- Au3 Zn2 (I4/mmm, no. 139): r2SCAN+SOC (remark: doubtful: it includes the strain energy of another functional's geometry) ΔE_f -0.19 eV atom⁻¹
- Nb1 Pd1 Zr2 (P4/mmm, no. 123): r2SCAN-L electronic density of states near the Fermi level (within about 0.2 eV) 0.854 states/eV per atom, Fermi velocity averaged over the Fermi surface 3.819 10⁵ m/s
- Si (C2/m, no. 12), +2% [100] uniaxial strain: HSE06 calculated direct band gap 1.208 eV [measured: unstrained Si (diamond structure, Fd-3m): smallest direct gap = 3.35 eV (at Gamma point)]
- Al1 Ga1 Sr2 (R3m, no. 160): rVV10 (remark: doubtful: differences from other cells or methods may come from unequal k-meshes, smearings or other settings) lowest Γ-point phonon frequency excluding acoustic modes (imaginary reported as negative) 57.98 cm⁻¹
- As2 Cd1 Hg1 P2 Sr4 (Pm, no. 6): PBEsol lowest Γ-point phonon frequency excluding acoustic modes (imaginary reported as negative) 29.96 cm⁻¹
- RbNa2AgO2 (Pnnm), on the lattice of RbNa2AuO2: HSE06 lowest Γ-point phonon frequency excluding acoustic modes (imaginary reported as negative) 42.21 cm⁻¹
- Br1 Ca4 Cl1 P2 (P2/m, no. 10), using the Sr4P2ClBr cell parameters: GAM lowest Γ-point phonon frequency excluding acoustic modes (imaginary reported as negative) -55.51 cm⁻¹, relative permittivity ε_r (electronic contribution, averaged over directions) 4.749, direction-averaged n(0) 2.179
- CaAl2Ga4 (I4/mmm), on the lattice of CaMg2Ga4: LDA electronic density of states near the Fermi level (within about 0.2 eV) 0.464 states/eV per atom
- Bi1 Br1 Se1 (P6_3mc, no. 186), biaxial ε_∥ = +1.5%, (0001) plane: rVV10 volume 32.7 A^3/atom
- Si5 Sn1 (Cmc2_1, no. 36): LDA ΔE_f 0.18 eV atom⁻¹
- Pb5 Si1 Sn2 (P3m1, no. 156): HSE06 c33 63.33 GPa, c44 14.66 GPa, Poisson's ratio (Hill) 0.315, polycrystalline P-wave velocity 2.757 km/s, S-wave velocity of the polycrystalline material 1.433 km/s, Debye temperature from elastic constants 143.5 K
- TiNi2Al3 (P-3m1): SevenNet-l3i5 (machine-learned potential) ΔE_f -0.55 eV atom⁻¹
- GaTeS (Cmcm), at 4.5 GPa: r2SCAN volume 21.9 A^3/atom
- Pb3 Se1 Sn1 Te3 (R3m, no. 160): r2SCAN (remark: doubtful: it includes the strain energy of another functional's geometry) ΔE_f -0.48 eV atom⁻¹
- Hf1 Mn1 Ti4 (P-1, no. 2): PBEsol electronic density of states near the Fermi level (within about 0.4 eV) 0.978 states/eV per atom, maximum zone-centre vibrational frequency of the computational cell 290.5 cm⁻¹
- Bi1 La1 Rb2 S3 Te1 (Pm, no. 6): r2SCAN Te–neighbour distance averaged over the 6 closest atoms 3.335 Å, S–neighbour distance averaged over the 6 closest atoms 3.183 Å
- Al5 Hf1 (Cmmm, no. 65), +2% [001] uniaxial strain: PET-OMat-S (machine-learned potential) lowest Γ-point phonon frequency excluding acoustic modes (imaginary reported as negative) 152.1 cm⁻¹
- Hg4 Se1 Te3 (Pm, no. 6): PET-OMat-S (machine-learned potential) ΔE_f -0.16 eV atom⁻¹
- CdZr3N4 (I4/mmm): MACE-MPA-0 (machine-learned potential) bulk elastic modulus 214 GPa
- Al2 O6 Pb1 Zr1 (P-3m1, no. 164): r2SCAN harmonic average of the effective mass of holes over crystal directions 1.512 m_0
- Zr6AuGa (Pm-3): SevenNet-l3i5 (machine-learned potential) bulk elastic modulus 101 GPa
- BaN6 (Fddd): HISS volume 17.3 A^3/atom
- 1T-PdSe2 (P-3m1), at 2 GPa: r2SCAN+D3(BJ) a-axis lattice constant 3.731 Å, unit-cell parameter c 4.764 Å, crystal density 7.644 g/cm^3, ⟨d_NN⟩ 2.513 Å, shortest Pd–neighbor distance in the first coordination shell 2.513 Å, maximum first-shell bond length around palladium 2.513 Å [measured: PdSe2 (distorted pyrite-type orthorhombic, Pbca) at ambient pressure: density = 6.77 g/cm³]
- Al1 P1 Si1 (P3m1, no. 156): GW (G0W0@PBE) calculated band gap 1.62 eV
- Cr1 Hf2 In1 (P4/mmm, no. 123), +1.6% [100] uniaxial strain: r2SCAN (remark: without LO-TO splitting) highest optical phonon frequency at Γ 217 cm⁻¹
- MgCdGe2P4 (I-4): PBEsol bulk elastic modulus 71 GPa
- Cs4Ca2MgZnAs4 (I-42m): PET-OMat-S (machine-learned potential) S-wave velocity of the polycrystalline material 1.647 km/s, Debye temperature from elastic constants 167.8 K
- Al1 As3 Ga1 In2 Sb1 (Cm, no. 8): PET-OMat-S (machine-learned potential) volume 28.1 A^3/atom
- As1 Ga5 N4 (Imm2, no. 44), using the Al5N4As cell parameters: HSE06 electronic density of states near the Fermi level (within about 0.2 eV) 0.074 states/eV per atom
- Mg5 O1 Se4 (Immm, no. 71): r2SCANh+SOC calculated band gap 2.56 eV
- Al1 As1 In3 P2 Sb1 (P1, no. 1), uniaxial strain ∥ [010]: +2%, transverse dimensions constant: PBEsol lowest Γ-point phonon frequency excluding acoustic modes (imaginary reported as negative) 56.24 cm⁻¹
- Cs5 Cu1 O2 Te1 (P4/mmm, no. 123), under 1.5 GPa: PBEsol volume 34.0 A^3/atom